Computed values

compound & system & functional & remark & result \\
\hline
slab of Al$_{0.25}$Ga$_{0.75}$N with SiO$_{2}$-covered polar faces & Ga dangling bond (backed by three N) (charge 0; spin moment 1 μB; 0.5 Å into the Al0.25Ga0.75N from the interface at the metal face (0001) of Al0.25Ga0.75N; nearest its centre are Ga at 0.0 Å, N at 2.0 Å and N at 2.0 Å) in a stack & PBEsol on HSE06 geometries & atoms' shifts narrowly missed their lab check; one small model of the interface & average initial-state Ga 2p BE shift due to the defect for the 2 atoms in the lower-valued of 2 groups 3.3 Å from its center -0.02 eV; defect-induced Ga 2p core-level binding energy shift (initial-state approximation, mean of 3 atoms at 3.3 Å from the defect centre, higher-valued of 2 groups there) 0.03 eV; defect-induced initial-state ΔE$_{B}$(N 1s) for one atom at a distance of 3.4 Å from the defect center 0.02 eV; defect-induced initial-state ΔE$_{B}$(O 1s) for one atom at a distance of 3.4 Å from the defect center 0.04 eV; defect-induced initial-state ΔE$_{B}$(Si 2p) for one atom at a distance of 3.4 Å from the defect center 0.06 eV \\
bilayer of a-Al$_{2}$O$_{3}$ on top of a-InGa$_{3}$Zn$_{2}$O$_{8}$ & O vacancy with added 2 H (charge +4; 0.4 Å into the amorphous Al2O3 from the interface; nearest its centre are H at 2.1 Å, Ga at 2.3 Å and O at 2.4 Å) in a stack & PBEsol on HSE06 geometries & atoms' shifts narrowly missed their lab check; one small model of the interface; includes a wider rearrangement of the stack; an unsure alignment; the passivant doesn't stay bonded at the defect & defect-induced initial-state ΔE$_{B}$(Ga 2p) for one atom at a distance of 2.3 Å from the defect center 0.68 eV; defect-induced chemical shift of the oxygen 1s binding energy (initial state, one atom, lower-valued of 2 environments at 2.4 Å from the defect centre) 0.48 eV; initial-state ΔBE(O 1s) due to the defect (single atom, higher ΔBE of 2 site types 2.4 Å from defect center) 1.35 eV; defect-induced chemical shift of the oxygen 1s binding energy (initial state, one atom, lower-valued of 2 environments at 2.5 Å from the defect centre) 1.32 eV; initial-state ΔBE(O 1s) due to the defect (single atom, higher ΔBE of 2 site types 2.5 Å from defect center) 1.64 eV; defect-induced initial-state ΔE$_{B}$(O 1s) for one atom at a distance of 2.6 Å from the defect center 1.34 eV \\
slab of GaN with SiO$_{2}$-covered polar faces & N vacancy with added F (charge +2; 1.4 Å into the GaN from the interface at the Ga face (0001) of GaN; nearest its centre are F at 0.0 Å, Ga at 2.1 Å and Ga at 2.1 Å) in a stack & PBEsol on HSE06 geometries & atoms' shifts narrowly missed their lab check; one small model of the interface & defect-induced chemical shift of the gallium 2p binding energy (initial state, one atom, lower-valued of 2 environments at 2.1 Å from the defect centre) 1.27 eV; initial-state ΔBE(Ga 2p) due to the defect (single atom, higher ΔBE of 2 site types 2.1 Å from defect center) 1.34 eV; defect-induced initial-state ΔE$_{B}$(Ga 2p) for one atom at a distance of 2.3 Å from the defect center 1.58 eV; defect-induced initial-state ΔE$_{B}$(Ga 2p) for one atom at a distance of 2.8 Å from the defect center 1.30 eV; defect-induced initial-state ΔE$_{B}$(O 1s) for one atom at a distance of 2.9 Å from the defect center 1.36 eV; defect-induced initial-state ΔE$_{B}$(O 1s) for one atom at a distance of 3.0 Å from the defect center 1.36 eV \\
fully strained Al$_{0.25}$Ga$_{0.75}$N epilayer on GaN(0001) & interstitial H (charge -1; 0.3 Å into the Al0.25Ga0.75N from the interface at the N face (000-1) of GaN; nearest its centre are H at 0.0 Å, Al at 1.8 Å and Ga at 1.8 Å) in a stack & PBEsol on HSE06 geometries & atoms' shifts narrowly missed their lab check; one small model of the interface; the alloy is an ordered stand-in & defect-induced initial-state ΔE$_{B}$(Ga 2p) for one atom at a distance of 2.7 Å from the defect center -0.31 eV; mean initial-state Ga 2p core-level shift (CLS) in binding energy due to the defect for 2 atoms at 3.7 Å from its centre -0.42 eV; defect-induced initial-state ΔE$_{B}$(Ga 2p) for one atom at a distance of 3.8 Å from the defect center -0.42 eV; defect-induced initial-state ΔE$_{B}$(Al 2p) for one atom at a distance of 3.8 Å from the defect center -0.42 eV \\